First-principles data

According to HSE06@PBE, a (11-20)-oriented surface of ordered In0.75Al0.25P [P3m1, #156] (t_film = 6.1 Å) has an EA of 4.09 eV. At the GGA-PBEsol level, a (010)-oriented surface of ordered Sc0.75Al0.25N [C2/m, #12] (t_film = 7.7 Å) shows an EA of 2.94 eV. According to PBE+D3, a (001)-oriented surface of tetragonal GeO2 (t_film = 5.8 Å) has an EA of 5.79 eV. According to revTPSS, the (11-20) surface of CdHgSeTe [R3m] (8.9 Å film) has an EA of 4.11 eV. According to WC, a (001)-oriented surface of AgAsO2 [C2, #5] (t_film = 18.9 Å) has an EA of 2.93 eV. Experiment gives PbSe (Fm-3m) an electron affinity of 4.2 eV. At the PW91 level, a (001)-oriented surface of rock-salt PbSe [Fm-3m, #225] (t_film = 12.2 Å) shows an EA of 3.56 eV. At the PBE+D4 level, a (11-20)-oriented surface of BaSrNF [R3m, #160] (t_film = 5.8 Å) shows an EA of 1.86 eV. At the HSE06@PBE level, a sheet of WMoSe4 [C2/m] (1 layer) shows an EA of 3.27 eV.